Simulation summary

intermetallic PtPd2Cu6 [No. 12] by EAM (force field) (remark: without LO-TO splitting) => highest zone-center phonon 243 cm⁻¹
barium aluminum oxide (BaAlO3) [No. 221] by TPSS => volume 12.0 Å³ per atom
CuCN2 [R-3m] by DFT (r2SCAN) => computed band gap 0.00 eV
TiGaBr6 [R-3] by SevenNet-l3i5 (machine-learned potential) => elastic constant C44 15.24 GPa, Poisson's ratio (Hill average) 0.230, longitudinal speed of sound in a polycrystal 2.924 km/s, transverse speed of sound in a polycrystal 1.732 km/s, elastic Debye temperature 187.3 K
scandium vanadium oxide (Sc2V2O7) [No. 12], ferromagnetic by hybrid DFT (HSE06) => computed band gap 1.29 eV
C4H10F4SiS2 [P21/c] by SCAN0 => computed band gap 7.68 eV
intermetallic BaAuSn3 [No. 107], (001)-plane biaxial strain: -1% by MVS => computed band gap 0.00 eV
C10Br8 [No. 14] by PBEsol+D3(BJ) (remark: doubtful: it includes the strain energy of another functional's geometry) => formation energy 0.12 eV per atom